Simulation summary

Crystal	Space group	Method	Result
Ba3 K1 Np1 S6	R-3c	r2SCAN+rVV10	effective mass of conduction electrons within the a–b plane 4.4 m0; conduction-band effective mass along c 4.9 m0
Ag1 Br1 F3	P1	r2SCAN+rVV10	electron mass 3° off the [1−10] direction 0.81 m0; electron effective mass in a direction tilted 8 degrees from the c axis 12 m0
B1 Na1 Ra1 S3	C2/m	r2SCAN meta-GGA	conduction-band effective mass along c 0.98 m0; electron effective mass along b 1.1 m0; me* (⊥ bc) 4.1 m0
Rb2Ag2BaCl6	C2/m	r2SCAN+rVV10	effective electron mass at 3° to the a* axis 0.42 m0; electron effective mass along b 0.52 m0; electron effective mass in a direction tilted 3 degrees from the c axis 0.59 m0
Ca2 O6 Ti1 V1	P21/m	r2SCAN+U	electron effective mass in a direction tilted 14 degrees from the c axis 0.73 m0; effective electron mass at 14° to the a* axis 0.98 m0; electron effective mass along b 3.0 m0
Cs4 Na1 Pa3 Se8	R-3m	r2SCAN+rVV10	effective mass of conduction electrons within the a–b plane 1.1 m0; conduction-band effective mass along c 0.95 m0
Cs3KSb2O5	Cm	r2SCAN+rVV10	electron effective mass along b 1.2 m0; electron effective mass in a direction tilted 6 degrees from the c axis 1.6 m0; effective electron mass at 6° to the a* axis 2.9 m0
molybdic oxide	R3c	r2SCAN meta-GGA	effective mass of conduction electrons within the a–b plane 1.7 m0; conduction-band effective mass along c 1.4 m0
Bi2 Rb3 Sc1	Ibam	r2SCAN+rVV10	electron effective mass along the a axis 0.31 m0; conduction-band effective mass along c 0.33 m0; electron effective mass along b 0.39 m0
strontium zinc oxysulfide	Pbca	r2SCAN meta-GGA	electron effective mass along b 0.24 m0; conduction-band effective mass along c 0.31 m0; electron effective mass along the a axis 0.39 m0
Br2 C1 Er1 Y1	P3m1	r2SCAN+rVV10	effective mass of conduction electrons within the a–b plane 0.36 m0; conduction-band effective mass along c 2.5 m0
C11H11N9O3	P-1	r2SCAN+rVV10	electron effective mass in a direction tilted 3 degrees from the c axis 2.8 m0; electron effective mass me* (21° off the b-axis) 6.7 m0; effective electron mass at 8° to the a* axis 37 m0
Ca1 Cr1 K1 O4	P21/m	r2SCAN+U	electron effective mass along b 3.0 m0; conduction-band effective mass at 2° from the a axis 3.7 m0; effective electron mass at 2° to the ab-plane normal 19 m0
As2 Ca1 Cu2 Sr1	P-3m1	r2SCAN meta-GGA	effective mass of conduction electrons within the a–b plane 0.68 m0; conduction-band effective mass along c 1.9 m0
F4 Na1 Ti1	Pbcn	r2SCAN+U	electron effective mass along b 31 m0; electron effective mass along the a axis 36 m0
Al1 Co1 Mn1 O4	P4122	r2SCAN+U	effective mass of conduction electrons within the a–b plane 0.88 m0; conduction-band effective mass along c 14 m0
As26 Ga27 N1	P1	r2SCAN meta-GGA	electron effective mass in a direction tilted 9 degrees from the c axis 0.064 m0; electron mass transverse to that direction 0.062 m0
C8H6CaO5	P21/c	r2SCAN+rVV10	conduction-band effective mass at 3° from the a axis 6.6 m0; electron effective mass along b 8.4 m0
As1 P2 Sr2 Zn2	C2/m	r2SCAN meta-GGA	electron effective mass along b 0.24 m0; effective electron mass at 18° to the ab-plane normal 0.47 m0; conduction-band effective mass at 18° from the a axis 2.2 m0
Cs2P3	Fmmm	r2SCAN+rVV10	conduction-band effective mass along c 0.36 m0; electron effective mass along b 0.74 m0; electron effective mass along the a axis 1.9 m0
Sr3La2UAs6	C2/m	r2SCAN+rVV10	electron effective mass along b 21 m0; conduction-band effective mass at 16° from the a axis 22 m0; effective electron mass at 16° to the ab-plane normal 28 m0
Br3 Ca2 Eu1 Sb1	P4/mmm	r2SCAN+rVV10	effective mass of conduction electrons within the a–b plane 0.58 m0; conduction-band effective mass along c 0.29 m0
ZnH2C4O4	C2/c	r2SCAN meta-GGA	electron effective mass along b 2.5 m0; electron effective mass along the a axis 4.7 m0
In1 K3 O9 Pu2	P-3m1	r2SCAN meta-GGA	effective mass of conduction electrons within the a–b plane 18 m0; conduction-band effective mass along c 6.8 m0
Br6 H2 Ir1	C2/c	r2SCAN+rVV10	effective electron mass at 9° to the a* axis 11 m0; electron effective mass along b 11 m0; electron effective mass in a direction tilted 9 degrees from the c axis 24 m0
NH4NiGa2(PO4)3·2H2O	C2/c	r2SCAN+U	electron mass 3° off the [10−1] direction 35 m0
C10H12BrNO3	P21	r2SCAN+rVV10	me* (⊥ bc) 2.1 m0; electron effective mass along b 2.5 m0; conduction-band effective mass along c 9.4 m0
C8H7KO2Se	P21/c	r2SCAN+rVV10	conduction-band effective mass at 15° from the a axis 14 m0; electron effective mass along b 23 m0; effective electron mass at 15° to the ab-plane normal 44 m0
YbInBr3	Cmcm	r2SCAN+rVV10	electron effective mass along the a axis 0.37 m0; electron effective mass along b 0.43 m0; conduction-band effective mass along c 0.50 m0
Fe2 La1 O12 Sr3 Ta2	P1	r2SCAN+U	electron effective mass along the a axis 1.4 m0; electron effective mass along b 12 m0
Ba4 Bi1 O1 Sb1	I4mm	r2SCAN+rVV10	effective mass of conduction electrons within the a–b plane 0.19 m0; conduction-band effective mass along c 0.90 m0
cesium trifluorostannate	Pnma	r2SCAN meta-GGA	electron effective mass along b 0.91 m0; electron effective mass along the a axis 1.4 m0; conduction-band effective mass along c 4.8 m0